DFT results

crystal, space group, system, method, remark, result
"intermediate 2 of the F⁻-induced Si-Si bond cleavage of SiH2(SiH3)-SiH3, a cluster model of silicon, in water", -, "6 further explicit waters, etchant at 1 mol/L, associative path; at this point: with the bond broken and a new group on the center", ωB97M-V/SMD//B3LYP-D4, -, q_IAO(central Si) 0.89 e; leaving Si atom charge (IAO) -0.28 e; Si-F Wiberg bond order (new bond) 0.55
interstitially incorporated Co in amorphous Y2Si2O7, -, "charge state +2, averaged over the lowest-energy site in each cell", r2SCAN, a learned potential made the glass, electrons lost by Co according to Bader charge analysis 1.31 e; total magnetization 3 Bohr magnetons
interstitial H atom in the vicinity of the a-HfO2/a-SiO2 interface, -, "d = 0.1 Å from interface 1 into a-HfO2, bonding: 1 O (q = +1), 1 Si (q = -1)", r2SCAN, "one site in one model; a metastable level in HSE06; includes a wider rearrangement of the stack; the H stays a proton, with its electrons on the stack's own atoms; not converged with the cell's size; the same calculation in HSE06 missed its lab check", "Et − Ev (0/-1), a-HfO2 1.23 eV"
H2 adsorbed on Al-terminated Al3Ta(110) precovered with 15.8 Ta per nm², -, surface cell area 1.4 nm², r²SCAN+rVV10//rev-vdW-DF2, the same calculation in rev-vdW-DF2 missed its lab check on clean surfaces; an adsorbed state may be short-lived; it may split as it lands, "adsorption energy, with more negative values meaning stronger binding -0.48 eV"
the gas-phase dissociative ionization e⁻ + SbH2(NHtBu) → SbH(NHtBu)⁺ + H + 2 e⁻, -, -, PBE0-D3(BJ)//ωB97X-D3(BJ), not checked against measurements, 0 K thermochemical threshold energy 9.26 eV
SiC, P63mc, "Si recoil, 4H structure, 0 K, supercell of 192 atoms, struck atom 4-fold coordinated by C on one of the symmetry-distinct sites, initial velocity ≈3° from [000-1] and 68° from the line to a bonded atom, aimed 0.2 Å wide of the C atom 3.1 Å down the path", r²SCAN molecular dynamics, -, "largest single-atom E_kin excluding the struck atom, following a recoil of 81 eV 36.2 eV; largest single-atom E_kin excluding the struck atom, following a recoil of 88.7 eV 40.7 eV"
IrSi, Pnma, "interstitial S (S_i), minimum-energy S site, neighbors: 1 Si and 3 Ir, with Si dislodged from host lattice sites", r2SCAN, -, "lowest of the three local vibrational mode energies of S (host atoms fixed) 52 meV; S LVM energy (middle of 3 modes, fixed host) 59 meV; highest vibrational mode energy ħω of S (host atoms fixed) 59 meV"
gas-phase oxidative-addition pathway from Ir(CH2CHCH2)(CO)2 + SiH4 to IrH(CH2CHCH2)(SiH3)(CO)2, -, -, ωB97M-V//ωB97X-D3(BJ), -, "transmission coefficient κ (Eckart tunneling, highest TS, 100 °C) 0.97; transmission coefficient κ (Eckart tunneling, highest TS, 200 °C) 0.98; transmission coefficient κ (Eckart tunneling, highest TS, 300 °C) 0.98; transmission coefficient κ (Eckart tunneling, highest TS, 400 °C) 0.98"
amorphous gallium zinc oxide with an atomic Ga:Zn ratio of 5:1, -, "Ga atom (neighbours O at 1.83, 1.83, 1.86 and 1.88 Å; nearest metal Ga at 3.14 Å; 4.22 Å from the defect) at an O vacancy (charge +1; the missing O was bonded to 3 Ga; nearest metals Ga at 1.9 Å, Ga at 2.1 Å, Ga at 2.9 Å, Ga at 3.0 Å and Zn at 3.5 Å)", HSE06 on r²SCAN geometries, a learned potential made the glass; this form is never the stable one in HSE06, local s spin magnetization inside the PAW sphere 0.002 electrons; p-orbital spin population in the atom's PAW sphere 0.003 electrons; d spin density integrated over the atom's PAW sphere 0.000 electrons
α-quartz SiO2, -, "C–Na defect pair (C_Si–Na_i), charge 0, spin 1/2, about C1 symmetry, nucleus: O with 1 C at 1.32 Å and 1 Si at 1.61 Å, 1.32 Å from the atom with the most spin", PBEsol on HSE06 geometries, -, ¹⁷O A_iso -84.5 MHz; uniaxial hyperfine constant b of the oxygen-17 nucleus (A∥ = a + 2b) -15.2 MHz; ¹⁷O quadrupole coupling constant -9.73 MHz; local spin population from Voronoi analysis 0.100 electrons
"amorphous mixed oxide of indium, gallium and zinc in the atomic proportions 2:1:3", -, "O atom (bonded to 1 In, 1 Ga and 1 Zn; 3.33 Å from the defect) at interstitial H (charge -1; as H on metal; nearest metals In at 1.9 Å, In at 2.0 Å, In at 3.0 Å, Zn at 3.5 Å and Zn at 3.6 Å)", r2SCAN, "not checked against measurements; a learned potential made the glass; usually not the lowest form at this charge; includes a lasting rearrangement of the glass; without the cell's charged background, about 0.2 eV higher per unit of positive charge; with the core hole its sign may differ", O 1s BE shift (initial state only) vs. mean O BE of the defect-free film -0.08 eV; initial-state ΔBE(O 1s) vs. the same atom without the defect 0.00 eV
HfZrO4, Pc, "Ga–H defect pair (Ga_Hf–H_i), polar orthorhombic phase, Hf and Zr in alternate (001) planes, charge +1, spin 1/2, about C1 symmetry, nucleus: Zr with 7 O at 2.04 to 2.28 Å, 2.14 Å from the atom with the most spin", r²SCAN on HSE06 geometries, "a lower, rearranged state exists; the isotropic part is numerically unsure by about 3 MHz; the isotropic part lacks core polarization; in a test radical the isotropic part was over 25% off the all-electron value", isotropic hyperfine parameter a for zirconium-91 6.85 MHz
O interstitial near SiO2 on polar-face 4H-SiC, -, "depth 3.9 Å in the amorphous SiO2 from interface 2 with the C-face (000-1) 4H-SiC, bonds to 2 Si when charged 0, to 2 Si when charged -2", HSE06, one site in one model; includes a wider rearrangement of the stack; its rebonding leaves an atom further out short of a bond; the defect moves or rebonds away from this site; not converged with the cell's size; its depth differs with its charge; this method missed its lab check, "effective correlation energy U (negative for negative-U behavior), charge state -1 0.20 eV"
BN, F-43m, "Sc on B's site next to a vacancy of B, in the lowest form on its migration path", r2SCAN, not checked against measurements, "V_rel (q = -3, EF = VBM) 16.1 Å³; relaxation volume (charge state -3, electron reservoir at the CBM) 14.5 Å³"
HfO2, Pca21, "Ti on Hf's site next to interstitial H, charge +1, C1 symmetry, local vibrational mode: the highest of 3, mainly a stretch of O-H", r2SCAN, "rough, as the stretch pulls hard on its neighbours", Δω_harm (H→D at the defect) -947.0 cm-1; harmonic frequency ratio r = ω(H)/ω(D) for deuterium substitution of the defect's hydrogen 1.375; harmonic isotopic shift on replacing ¹⁶O with ¹⁸O at a site 0.98 Å from the defect's H -11.0 cm-1
"bare Si(100), with buckled dimers (p(2×2))", -, "N atom (bonded to H, C and Si) of intact adsorbed SiH2(NHtBu)2, coverage 0.42 per nm²", r²SCAN+rVV10, "at best metastable, as a reacted form is lower", N–H bond length 1.02 angstrom; N–C bond length 1.48 angstrom; N–Si bond length 1.69 angstrom; height z (z = 0 at the top heavy atom of the adsorbate-free surface) 1.9 angstrom
hexagonal La2O3, P-3m1, "N substitutional on O (N_O), M_tot = 0 μ_B at q = +5, M_tot = 1 μ_B at q = +4", HSE06, an unsure charge correction, transition level ε(5+/4+) measured from the VBM 1.06 eV; transition level ε(5+/4+) measured down from the CBM 4.17 eV
zinc-blende SiGe, -, "Sn–vacancy defect pair (Sn_Ge–V_Si), an ordered alloy, charge +1, spin 1/2, about Cs symmetry, nucleus: Si with 4 Ge at 2.39 to 2.40 Å, 2.4 Å from the atom with the most spin, mean of 2 alike", HSE06, sensitive to the k-mesh; the isotropic part lacks core polarization, isotropic HFCC of ²⁹Si -5.36 MHz; anisotropic ²⁹Si hyperfine constant b (A∥ = a + 2b) -4.29 MHz
"substitutionally In-doped w-CdSe (P6₃mc), In_Cd at 1.39% site fraction of the Cd sublattice, 2.4×10²⁰ cm⁻³", -, "periodically arranged neutral impurities, cell dimensions from r2SCAN+rVV10 for the undoped crystal, no spin-orbit interaction", r2SCAN, not checked against measurements, EF − E_CBM of the pure host at equal electron concentration with a homogeneous compensating background charge 0.815 eV
OH-terminated α-Al2O3(0001) with 15.3 bridging OH nm⁻², -, "band of the symmetric C-H stretch of CH3 bonded to N (2 modes per cell) at the reacting site before the step O-H* + O-SiMe2(NMe2)* → (O)2SiMe2* + HNMe2 (earlier: SiMe2(NMe2)2 binds at O-H and loses NMe2 as HNMe2), cell area 1.4 nm²", rev-vdW-DF2, -, avg. bond length (stretching bonds) 1.110 angstrom
initially bare m-ZrO2(-111) after adsorption of 10.5 HBr/nm², -, 1.33 nm² surface cell, r²SCAN+rVV10, "a rebuilt layer, which a real surface needn't reach", "mean QTAIM (Bader) atomic charge in the starting surface, surface O subsequently bonded to 1 added H -1.36 e; mean Bader charge of surface O bonded to 1 added H, after modification -1.35 e"
a (111) superlattice of rock-salt MgO and ZnO, -, "2 and 1 cation planes in turn, stress-free, space group P-3m1, pseudocubic axes a ≤ b ≤ c, single domain at 0 K and fixed strain", LDA, "not checked against measurements; r2SCAN+rVV10 misses the rise in permittivity seen in real (Be,Mg)O films", orientationally averaged static dielectric constant 13.2; out-of-plane static dielectric constant 11.9; static κ along the a axis 13.2; static permittivity in the b direction 13.2; static dielectric constant along c 13.2
reaction Rh(C2H4)2(acac)* → Rh(C2H4)2* + acac* on Rh(111) precovered with 23.5 B per nm², -, "1.57 nm² cell, acac: acetylacetonate", r²SCAN+rVV10//rev-vdW-DF2, the same calculation in rev-vdW-DF2 missed its lab check on clean surfaces' barriers; the layer has a lower arrangement that the search missed; the surface itself rearranges; the search may have missed a lower arrangement of the layer; DFT didn't follow the whole path; the slab's lower magnetic state isn't used, "ETS − E(gas-phase reactant) -1.72 eV; transition-state destabilisation relative to the clean surface, both energies referenced to the gas (positive = less stable) 0.84 eV"
pseudomorphic Si0.5Ge0.5 on Si(001), -, Si atom (bonded to 4 Si at 2.35 to 2.62 Å; 2.1 Å from the defect's centre; 0.7 Å into the Si from the interface) at a Si vacancy (charge -2; 2.0 Å into the Si from the interface) in a stack, PBEsol ΔSCF on HSE06 geometries, atoms' shifts narrowly missed their lab check; one small model of the interface; the frozen core made Si's shifts 12% too large in test molecules, "Si 2p core-level shift relative to the same atom in the defect-free structure -0.73 eV; initial-state part of the defect-induced Si 2p BE shift (same atom, with vs. without the defect) -0.55 eV; final-state contribution to the Si 2p core-level shift relative to the same atom without the defect -0.18 eV"